Simulation summary

Formula  Symmetry  Method  Colour CIELAB (L*)  Colour CIELAB (a*)  Colour CIELAB (b*)  Colour CIELAB (C*)
tetragonal BaRu2P2  No. 139  r2SCAN  70  5  2  5
LaAg2Al2  P4/nmm  r2SCAN  79  -2  1  2
rhombohedral La4MgAl2  No. 166  r2SCAN  79  1  -4  4
tetragonal SrPtZn6  No. 123  r2SCAN  89  0.00  10  10
tetragonal SrCu4Au8  No. 139  r2SCAN  83  3  9  10
tetragonal BaAg2BiSb  No. 129  r2SCAN+rVV10  70  -2  -7  7
tetragonal LaSc4Al5  No. 123  r2SCAN  81  0.00  1  1
TmCo3B2  P6/mmm  r2SCAN  77  3  5  6
orthorhombic LuAsSe  No. 62  r2SCAN  74  -3  16  16
tetragonal La2ZrPt3Si4  No. 115  r2SCAN  76  -2  2  2
YZrNi8B2  P6/mmm  r2SCAN  83  0.00  -1  1
tetragonal LaBiSb2  No. 123  r2SCAN+rVV10  84  0.00  1  1
MgRuSb  P4/nmm  r2SCAN  68  5  0.00  5
orthorhombic TaRhSi  No. 62  r2SCAN  79  -1  5  5
monoclinic Dy2Mo3Si4  No. 14  r2SCAN  75  0.00  1  1
orthorhombic YSc2Ag4Si4  No. 71  r2SCAN  77  -2  3  3